Computed values

compound	case	functional	remark	result
β-phase Si3N4 (0001) surface functionalized with chlorine at 6.0 atoms/nm² and NH at 6.0 groups/nm²	etch step (*N)SiCl3 + HCl(g) + H2O(g) → *NH + H2O(g) + SiCl4(g) (HCl breaking the last Si-N back bond, with H2O as the proton's relay; once the site has reacted with 2 HCl), 1.50 nm² cell	HSE06-D3(BJ)//r2SCAN+rVV10	r2SCAN+rVV10 missed its lab check on barriers; includes the strain of a crowded layer	activation barrier (from the adsorbed state) 1.56 eV; transition-state energy (relative to the separated reactants) 0.94 eV; reverse barrier (from the adsorbed products) 2.77 eV; overall barrier (largest rise from any state to a later one, desorption included) 1.56 eV
hydroxylated α-Al2O3(0001) with 15.3 bridging OH/nm²	reaction O-H* + MoOCl4 → O-MoOCl3* + HCl (first ligand exchange), 1.37 nm² cell	RPBE//r2SCAN+rVV10	r2SCAN+rVV10 missed its lab check on barriers; a lower path may exist	activation barrier (largest rise from a minimum to a saddle) 0.49 eV
(2×1)-reconstructed Ge(100) surface with each dimer atom capped by a single Br	etch step H(g) → H (on the site's neighbour Ge), with the surface's Ge-Ge parted (the first reaction of H• near the Ge-Ge back bond of (*Ge)2(*GeBr)GeBr), 1.28 nm² cell	RPBE//r2SCAN+rVV10	r2SCAN+rVV10 missed its lab check on barriers; a lower path may exist; another bond may react more easily; semilocal DFT tends to lower or remove radicals' barriers; the saddle may be that of another motion	activation barrier (from the adsorbed state) 0.13 eV; transition-state energy (relative to the separated reactants) 0.21 eV; reverse barrier 1.12 eV; overall barrier (largest rise from any state to a later one) 0.21 eV
a-SiO2 slab carrying 1.4 free OH per nm² of surface	etch step (*O)SiF3 + HCl(g) → *OH + SiClF3(g) (HCl breaking the last Si-O back bond; once the site has reacted with 2 HF), at the Si that starts bonded to F at 1.56, F at 1.57, F at 1.58 and O at 1.59 Å, whose 1.59 Å bond breaks, 1.45 nm² cell	r2SCAN+rVV10	this method missed its lab check on barriers; one patch of a glass that a learned potential made; one site of one small amorphous model; the surface is metastable, as it has a lower form	activation barrier (from the adsorbed state) 1.18 eV; transition-state energy (relative to the separated reactants) 0.91 eV; reverse barrier (from the adsorbed products) 0.81 eV; overall barrier (largest rise from any state to a later one, desorption included) 1.18 eV
GaF3(01-12) slab at its fivefold-coordinated site	ligand transfer F* + SOCl2 → Cl* + SOFCl, which hands Cl to a top Ga atom (originally bonded to 5 F), 2.01 nm² cell	HSE06-D3(BJ)//r2SCAN+rVV10	r2SCAN+rVV10 missed its lab check on barriers; the barrier may be largely the molecule's release from another site	activation barrier (from the adsorbed state) 1.08 eV; transition-state energy (relative to the separated reactants) -0.23 eV; reverse barrier (from the adsorbed products) 0.33 eV
Au(111) with a terrace F density of 3.4 per nm²	etch step *AuF + *F → AuF2(g) (the Au is an adatom, and takes F from the terrace), 1.16 nm² cell	RPBE//r2SCAN+rVV10	not checked against measurements	activation barrier (from an intermediate) 0.24 eV; reverse barrier (from the adsorbed products) 0.81 eV
otherwise hydrogen-terminated Ge(001) 2x1 surface	reaction SiH3CH3(g) → SiH2CH3* + H* (dissociative adsorption; SiH2CH3 goes to the Ge atom and H to the Sn atom) at the two atoms of one dimer (bare Ge and bare Sn), 2.56 nm² cell	RPBE//r2SCAN+rVV10	r2SCAN+rVV10 missed its lab check on barriers	activation barrier (from the adsorbed state) 0.88 eV; transition-state energy (relative to the separated reactants) 1.10 eV; reverse barrier 1.62 eV; overall barrier (largest rise from any state to a later one) 1.10 eV
otherwise clean GaSb(110)	reaction Ga(C2H5)2* → GaC2H5* + H* + C2H4(g) (β-hydride elimination; the group's β H atom goes to a surface Ga atom that is three or more bonds from its site) at two bonded surface atoms (Ga-H and Sb-Ga(C2H5)2), 1.58 nm² cell	HSE06-D3(BJ)//r2SCAN+rVV10	not checked against measurements	activation barrier 1.52 eV; reverse barrier (from the adsorbed products) 0.53 eV; overall barrier (largest rise from any state to a later one, desorption included) 1.64 eV
unpassivated Pt(111) surface	reaction WCl5 → WCl4* + Cl* (dissociative adsorption), 1.07 nm² cell	rev-vdW-DF2//r2SCAN+rVV10	r2SCAN+rVV10 missed its lab check on barriers; its electronic state is in doubt	activation barrier (from the adsorbed state) 0.09 eV; transition-state energy (relative to the separated reactants) -2.24 eV; reverse barrier (largest rise from a minimum to a saddle) 0.64 eV
Si0.5Ge0.5(100)-(2×1), with one Cl on each dimer atom	etch step (*Ge)2SiCl2 + Cl(g) → (*Ge)SiCl3 + *Ge• (Cl• breaking the Si-Ge back bond, from the Si side; once the site has reacted with 1 Cl2), at a site where one Si atom starts bonded to Cl at 2.03, Cl at 2.09, Ge at 2.37, Ge at 2.43 Å, 1.22 nm² cell	HSE06-D3(BJ)//r2SCAN+rVV10 with a ωB97M-V cluster correction	r2SCAN+rVV10 missed its lab check on barriers; a higher saddle may lie on the way; includes the strain of a crowded layer; one random arrangement of the alloy; semilocal DFT tends to lower or remove radicals' barriers; the path was followed in a higher electronic state; the saddle covers only a later part of the step; the saddle may be that of another motion	activation barrier (from the adsorbed state) -0.03 eV
(0001)-oriented LaF3 surface	ligand transfer F* + SiCl3(CH3) → Cl* + SiFCl2(CH3), which hands Cl to a top La atom (originally bonded to 9 F), 1.33 nm² cell	HSE06-D3(BJ)//r2SCAN+rVV10	r2SCAN+rVV10 missed its lab check on barriers; other bonds change too	activation barrier (from the start of the path) 0.22 eV; transition-state energy (relative to the separated reactants) -0.49 eV; reverse barrier (from the adsorbed products) 0.94 eV; overall barrier (largest rise from any state to a later one, desorption included) 0.77 eV
Si(001)-(2×1):H	reaction SiCl4(g) + H* → SiCl3* + HCl(g) (exchange with a surface group; the two bonds swap partners) at a surface Si atom, 2.36 nm² cell	RPBE//r2SCAN+rVV10	not checked against measurements	activation barrier (from the adsorbed state) 2.46 eV; transition-state energy (relative to the separated reactants) 2.72 eV; reverse barrier (from the adsorbed products) 1.87 eV; overall barrier (largest rise from any state to a later one, desorption included) 2.72 eV
surface-fluorinated bixbyite In2O3(111) (F coverage: 3.4 atoms/nm²)	ligand transfer F* + SiHCl(CH3)2 → Cl* + SiHF(CH3)2, which hands Cl to a top In atom (originally bonded to 3 O and 3 F), 1.78 nm² cell	r2SCAN+rVV10	this method missed its lab check on barriers; the reagent may bind far more strongly at the surface's O	activation barrier (from the adsorbed state) 0.81 eV; overall barrier (largest rise from any state to a later one, desorption included) 0.81 eV
adsorbate-free, TiO2-terminated (001) slab of tetragonal SrTiO3	etch step PF3(g) → F (on 1 Ti) + PF2 (on 1 O and 1 Ti) (PF3 breaking its P-F bond), 1.21 nm² cell	HSE06-D3(BJ)//r2SCAN+rVV10	not checked against measurements	activation barrier (from the adsorbed state) 0.00 eV; transition-state energy (relative to the separated reactants) -0.64 eV; reverse barrier 1.62 eV; overall barrier (largest rise from any state to a later one) 0.00 eV
clean Si(001)-2×1	reaction Bi (second layer) + Si (top layer) → Bi (top layer) + Si (second layer) (direct exchange between the top two layers; the two bonded atoms swap places directly, with no adatom or vacancy to help), 2.36 nm² cell	HSE06-D3(BJ)//r2SCAN+rVV10	not checked against measurements; its electronic state is in doubt	activation barrier (from an intermediate) 0.84 eV; reverse barrier (largest rise from a minimum to a saddle) 2.11 eV
H-covered diamond(001)-2×1	reaction SiH3(g) + H* → SiH4(g) (abstraction by a radical) at a surface C atom, 1.01 nm² cell	RPBE//r2SCAN+rVV10	r2SCAN+rVV10 missed its lab check on barriers	activation barrier (from the adsorbed state) 0.79 eV; transition-state energy (relative to the separated reactants) 0.87 eV; reverse barrier (from the adsorbed products) 0.19 eV; overall barrier (largest rise from any state to a later one, desorption included) 0.87 eV
hydroxylated rutile SnO2(110) with 4.7 terminal and 4.7 bridging OH groups per nm²	reaction O-H* + O-ZnEt* → (O)2Zn* + C2H6 (later ligand exchange; following O-H* + ZnEt2 → O-ZnEt* + C2H6; the grafted Zn is bonded to one O and one OH of the surface), 1.29 nm² cell	rev-vdW-DF2//r2SCAN+rVV10	r2SCAN+rVV10 missed its lab check on barriers; sensitive to the slab's thickness	activation barrier 0.89 eV; reverse barrier (from the adsorbed products) 0.70 eV
adsorbate-free AlN(10-10)	reaction Ti(NMe2)4 → Ti(NMe2)3* + NMe2* (dissociative adsorption), 0.93 nm² cell	RPBE//r2SCAN+rVV10	r2SCAN+rVV10 missed its lab check on barriers; a lower path may exist; crowded by its periodic images	activation barrier (from the adsorbed state) 1.15 eV; transition-state energy (relative to the separated reactants) -0.32 eV; reverse barrier 1.19 eV
fluorinated monoclinic ZrO2(-111), with 18.0 F per nm²	ligand transfer F* + CCl4 → Cl* + CFCl3, which hands Cl to a top Zr atom (originally bonded to 5 F and 3 O), 1.33 nm² cell	RPBE//r2SCAN+rVV10	r2SCAN+rVV10 missed its lab check on barriers; the saddle may be that of another motion; the starting site has a lower form; the surface is metastable, as it has a lower form	activation barrier (from the adsorbed state) 1.29 eV; transition-state energy (relative to the separated reactants) 1.62 eV; reverse barrier (from an intermediate) 0.29 eV
(10-10) face of GaN with all outermost Ga singly NH2-terminated and all outermost N singly H-terminated	reaction N-H* + AlMe3 → N-AlMe2* + CH4 (first ligand exchange), 0.99 nm² cell	RPBE//r2SCAN+rVV10	r2SCAN+rVV10 missed its lab check on barriers	activation barrier (from the adsorbed state) 1.07 eV; transition-state energy (relative to the separated reactants) 0.82 eV; reverse barrier (from the adsorbed products) 1.96 eV
amorphous Ta2O5 with 4.7 OH per nm²	reaction O-Zr(C5H5)(NMe2)2* + H2O → O-Zr(C5H5)(NMe2)(OH)* + HNMe2 (co-reactant's ligand exchange; following O-H* + ZrCp(NMe2)3 → O-Zr(C5H5)(NMe2)2* + HNMe2; the grafted Zr is bonded to one O of the surface; one surface proton has also moved), 1.27 nm² cell	RPBE//r2SCAN+rVV10	r2SCAN+rVV10 missed its lab check on barriers; a barrierless path may exist; a lower path may exist; one patch of a glass that a learned potential made; the starting surface has a lower form	activation barrier (from an intermediate) 1.09 eV; transition-state energy (relative to the separated reactants) 0.89 eV
unpassivated Cu(100) surface	reaction SiH2Cl2 → SiH2Cl* + Cl* (dissociative adsorption), 1.01 nm² cell	r2SCAN+rVV10	this method missed its lab check on barriers	activation barrier (from the adsorbed state) 0.21 eV; transition-state energy (relative to the separated reactants) -0.81 eV; reverse barrier 0.86 eV; overall barrier (largest rise from any state to a later one) 0.21 eV
InN (10-10) surface, otherwise clean	reaction C2H5* + H* → C2H6(g) (recombinative desorption) at two bonded surface atoms (In-C2H5 and N-H), 1.61 nm² cell	HSE06-D3(BJ)//r2SCAN+rVV10	r2SCAN+rVV10 missed its lab check on barriers	activation barrier 2.46 eV; reverse barrier (from the adsorbed products) 1.08 eV